First-principles data

Compound, System, Method, Remark, "Ideal coercive field from the steepest point of the switching energy profile, forward [MV/cm]", "Ec,int from the path's maximum slope, backward direction [MV/cm]"
Pca2₁ ZrO2 with 3.12% Y on cation sites and 1.56% Cl on anion sites, "stress-free, one quasi-random Zr31YO63Cl cell, uniform polarization reversal with oxygen crossing the cation planes, through Pbcm", DFT (PBEsol), the same calculation in r2SCAN+rVV10 missed its lab check; real films switch at far lower fields, 14.0, 13.5
"polar orthorhombic ZrO2 (space group Pca2_1) with compensating V_O on 1.56% of O sites and Al on 6.25% of cation sites, the dopants filling adjacent cation planes normal to the b axis in turn", "stress-free, Zr30Al2O63 cell, uniform polarization reversal through the tetragonal structure", r²SCAN+rVV10, this method missed its lab check; the path passes a structure below both polar states; real films switch at far lower fields, 5.7, 8.6
"(Ca, Ti)-codoped w-AlN with Ca on 8.33% and Ti on 8.33% of cation sites", "(0001) film at +3% biaxial strain, one quasi-random Al40Ca4Ti4N48 cell, uniform polarization reversal through the layered hexagonal structure", r2SCAN meta-GGA, the same calculation in r2SCAN+rVV10 missed its lab check; real films switch at far lower fields, 19.9, 18.6
"Y-doped ferroelectric HfO2 (Pca21, 6.25% cation substitution, 1.56% of O sites vacant for charge compensation) with dopants filling adjacent (001) cation planes one after another", "stress-free, Hf30Y2O63 cell, uniform polarization reversal with oxygen crossing the cation planes, through Pbcm", DFT (PBEsol), the same calculation in r2SCAN+rVV10 missed its lab check; real films switch at far lower fields, 17.2, 17.1
"(Ga, Lu)-codoped w-AlN with Ga on 12.5% and Lu on 12.5% of cation sites", "stress-free, one quasi-random Al36Ga6Lu6N48 cell, uniform polarization reversal through the layered hexagonal structure", DFT (PBEsol), the same calculation in r2SCAN+rVV10 missed its lab check; real films switch at far lower fields, 24.5, 24.7
Li-doped polar orthorhombic Hf0.5Zr0.5O2 (Pca2₁) with Li on 6.25% of cation sites and charge-compensating vacancies on 4.69% of O sites, "stress-free, one quasi-random Hf15Zr15Li2O61 cell, uniform polarization reversal with oxygen crossing the cation planes, through Pbcm", DFT (PBEsol), the same calculation in r2SCAN+rVV10 missed its lab check; the polar phase is strongly distorted; real films switch at far lower fields, 21.1, 15.7
"Sr-doped, O-deficient Pca2_1 HfO2 with Sr on 3.12% of cation sites and O vacancies on 1.56% (charge-compensating) plus 1.56% (uncompensated) of the O sites", "stress-free, one quasi-random Hf31SrO62 cell, uniform polarization reversal through the tetragonal structure", r²SCAN+rVV10, this method missed its lab check; the tetragonal structure is distorted; real films switch at far lower fields, 17.3, 12.9
"polar orthorhombic (Pca21) HfO2 with Y on 12.5% of the cation sites and compensating vacancies on 3.12% of the O sites, with the dopants filling adjacent cation planes in turn, normal to the polar phase's c axis", "stress-free, Hf28Y4O62 cell, uniform polarization reversal with the polar and spacer layers swapping roles", r²SCAN+rVV10, this method missed its lab check; a more distorted form of the stress-free polar phase is lower; real films switch at far lower fields, 9.6, 7.6
polar orthorhombic (Pca21) Hf0.75Zr0.25O2 with Sc on 12.5% of the cation sites and compensating vacancies on 3.12% of the O sites, "stress-free, one quasi-random Hf21Zr7Sc4O62 cell, uniform polarization reversal with the polar and spacer layers swapping roles", DFT-LDA, the same calculation in r2SCAN+rVV10 missed its lab check; real films switch at far lower fields, 9.9, 3.9
"(Ga, Gd)-codoped w-AlN with Ga on 4.17% and Gd on 4.17% of cation sites", "stress-free, one quasi-random Al44Ga2Gd2N48 cell, uniform polarization reversal through the layered hexagonal structure", DFT-LDA, the same calculation in r2SCAN+rVV10 missed its lab check; real films switch at far lower fields, 28.4, 28.6
wurtzite ZnO with Hf on 4.17% of the cation sites and compensating vacancies on 4.17% of the cation sites, "stress-free, one quasi-random Zn44Hf2O48 cell, uniform polarization reversal through the layered hexagonal structure", DFT (PBEsol), the same calculation in r2SCAN+rVV10 missed its lab check; real films switch at far lower fields, 12.9, 13.0
"polar orthorhombic (Pca21) ZrO2 with La on 3.12% of the cation sites, Sc on 3.12% of the cation sites and compensating vacancies on 1.56% of the O sites", "stress-free, one quasi-random Zr30LaScO63 cell, uniform polarization reversal with the polar and spacer layers swapping roles", r²SCAN+rVV10, this method missed its lab check; real films switch at far lower fields, 8.4, 7.3